optB88-vdW//rev-vdW-DF2 run on elementary step SiHCH3* + * → CH3* + SiH* on Mo(110) (remark: the same calculation in rev-vdW-DF2 missed its lab check) finished: activation barrier from the adsorbed reactant = 1.06 eV
optB88-vdW//rev-vdW-DF2 run on H loss from adsorbed cyclopentadienyl to give cyclo[CCHCHCHCH]* and H* on Si-terminated NiSi2(111) (remark: the same calculation in rev-vdW-DF2 missed its lab check) finished: activation barrier from the adsorbed reactant = 1.44 eV
RPBE//rev-vdW-DF2 run on CH2NCH* → CHNCH* + H* on Ir(111) finished: activation barrier from the adsorbed reactant = 0.87 eV
r2SCAN+rVV10//rev-vdW-DF2 run on H atom transfer from adsorbed HCHO to the Al-terminated Al3Ti(110) surface, leaving HCO* (remark: the same calculation in rev-vdW-DF2 missed its lab check) finished: activation barrier from the adsorbed reactant = 0.86 eV, energy of the transition state relative to the gas-phase reactant = -0.83 eV
RPBE//rev-vdW-DF2 run on CH3N(CH2)CH3* → CH3N(CH)CH3* + H* on Rh(111) finished: activation barrier from the adsorbed reactant = 0.52 eV
optB88-vdW//rev-vdW-DF2 run on reaction Cu(CH3N(CH3)CH2C(CH3)O)* → Cu* + CH3N(CH3)CH2C(CH3)O* on Al-terminated θ-CuAl2(001) (remark: the same calculation in rev-vdW-DF2 missed its lab check; the saddle has no imaginary mode on a rigid slab) finished: activation barrier from the adsorbed reactant = 0.32 eV
r2SCAN+rVV10//rev-vdW-DF2 run on decomposition of surface-bound Ir(CO) to Ir* and CO* on Al/Ir-terminated IrAl (110) (remark: the same calculation in rev-vdW-DF2 missed its lab check) finished: activation barrier from the adsorbed reactant = 0.62 eV
RPBE//rev-vdW-DF2 run on the reaction Ru(CH3C(O)CHC(CH2)O)(acac)(CO)2* → Ru(acac)(CO)2* + CH3C(O)CHC(CH2)O* on Ru(10-15), acac: acetylacetonate (remark: the barrier may be far too high, as the path may not begin at the reactant's lowest pose) finished: activation barrier from the adsorbed reactant = 0.34 eV
RPBE//rev-vdW-DF2 run on the reaction CH3N(C)CH2* → CH3NC* + CH2* on Al/Co-terminated CoAl(110) (remark: the program warned about an electronic state) finished: activation barrier from the adsorbed reactant = 0.96 eV
optB88-vdW//rev-vdW-DF2 run on formation of SiH3* and SiH2* from SiH3SiH2* on the Co/Si-terminated (100) facet of CoSi already carrying 12.8 Si adatoms per nm², surface cell area 1.17 nm² (remark: the same calculation in rev-vdW-DF2 missed its lab check on clean surfaces' barriers) finished: activation barrier from the adsorbed reactant = 1.07 eV, reverse activation barrier from the separately adsorbed products = 1.27 eV, energy of the transition state less that on the clean surface, both relative to the gas = 2.20 eV
RPBE//rev-vdW-DF2 run on reaction HCl* → Cl* + H* on Si-terminated tetragonal MoSi2(112) precovered with 4.8 Si per nm², surface cell area 1.24 nm² finished: activation barrier from the adsorbed reactant = 0.07 eV, energy of the transition state relative to the gas-phase reactant = 0.15 eV, energy of the transition state less that on the clean surface, both relative to the gas = -0.14 eV
r2SCAN+rVV10//rev-vdW-DF2 run on reaction Al(C2H5)2(Cp)* → Al(C2H5)(Cp)* + C2H5* on Al/Ni-terminated NiAl(110) (remark: the same calculation in rev-vdW-DF2 missed its lab check) finished: activation barrier from the adsorbed reactant = 0.59 eV, energy of the transition state relative to the gas-phase reactant = -1.13 eV
optB88-vdW//rev-vdW-DF2 run on H loss from CHNH* to give CNH* and H* on the Si-terminated (210) facet of HfSi (axis convention b < c < a) (remark: the same calculation in rev-vdW-DF2 missed its lab check) finished: activation barrier from the adsorbed reactant = 0.90 eV
r2SCAN+rVV10//rev-vdW-DF2 run on reaction Ti(NH2)CpCl2* → TiCpCl2* + NH2* on N/Ti-terminated TiN(100) (remark: the same calculation in rev-vdW-DF2 missed its lab check) finished: activation barrier from the adsorbed reactant = 0.83 eV
optB88-vdW//rev-vdW-DF2 run on the reaction Al(Me-amd)(CH3)2* → Al(Me-amd)(CH3)* + CH3* on Cu(111), Me-amd: N,N'-dimethylacetamidinate (remark: the same calculation in rev-vdW-DF2 missed its lab check) finished: activation barrier from the adsorbed reactant = 0.40 eV, energy of the transition state relative to the gas-phase reactant = -0.67 eV
r2SCAN+rVV10//rev-vdW-DF2 run on loss of one H atom from adsorbed CH3CHO to the Al/Rh-terminated RhAl(110) surface, leaving CH3CO* and H* (remark: the same calculation in rev-vdW-DF2 missed its lab check) finished: activation barrier from the adsorbed reactant = 0.42 eV, energy of the transition state relative to the gas-phase reactant = -0.78 eV